Computed values

an isolated pair of neutral Pd and La atoms, lowest electronic state found, relative to the separate atoms | scalar-relativistic r2SCAN (remark: not checked against measurements) | interatomic potential energy U(r) at r = 0.8 Å 686.3 eV | interatomic potential energy U(r) at r = 0.9 Å 426.0 eV | interatomic potential energy U(r) at r = 1 Å 260.7 eV
reaction Ni(CH3CH(CH2)NC(CH3)NCH(CH3)CH3)(iPr-amd)* → Ni(iPr-amd)* + CH3CH(CH2)NC(CH3)NCH(CH3)CH3* on Al/Ni-terminated NiAl(110), iPr-amd: N,N'-diisopropylacetamidinate | harmonic transition-state theory on RPBE//rev-vdW-DF2 | log10(k$_{f}$/s⁻¹) at 200 °C 12.8 | log10(k$_{f}$/s⁻¹) at 300 °C 12.8 | log10(k$_{f}$/s⁻¹) at 400 °C 12.9 | base-10 logarithm of the per-site reverse rate constant in s⁻¹ at 300 °C and unit coverages 2.2
monoclinic HfO2 (P21/c), Sn on Hf's site next to interstitial O, charge 0, at a 3-fold site of O, C1 symmetry, atom: the defect's O, with 1 O and 3 Hf as neighbours | DFT (r2SCAN) | on-site force constant along the stiffest axis (all other atoms fixed) 26.9 eV/Å² | on-site force constant along the intermediate principal axis (all other atoms fixed) 10.7 eV/Å² | smallest eigenvalue of the on-site force-constant matrix with all other atoms held fixed 4.65 eV/Å²
dimerized Si(100) (2×1) with a monolayer of H, one on each dimer atom, C atom (in C4F5; bonded to 2 C and F) of reacted hexafluorobutadiene (split into C4F5 (on Si) and F (on Si)), at a coverage of 0.85/nm² | HSE06 ΔSCF on r2SCAN+rVV10 geometries (remark: not checked against measurements; other products may be lower) | core-level C 1s binding-energy shift (relative to C bonded to 2 C and F in gaseous C4F6) -2.11 eV